The reaction ZrCl4* → Zr vacancy + ZrCl4(g) at a top Zr atom (originally bonded to 6 F; already out on the surface, 6.4 Å from its lattice site) on fluorinated m-ZrO$_{2}$($\bar{1}$11) with 18.0 F/nm² (for a reconstructed variant of the surface, lateral cell area 1.33 nm²) was studied in ωB97M-V//r2SCAN+rVV10 (remark: not checked against measurements; a state may be metastable; the surface has many rebuilt forms, and lower ones may exist; the surface is metastable, as it has a lower form), where its energy change on desorption of the etch product equals 2.18 eV.